| formula | space group | system | functional | remark | formation energy [eV] |
|---|---|---|---|---|---|
| Nb12Pd3In | Pmmm | neutral missing Nb atom (site 1 of 5), relative to the pure elements, supercell of 32 atoms | r²SCAN-L | doubtful: it includes the strain energy of another functional's geometry | 2.34 |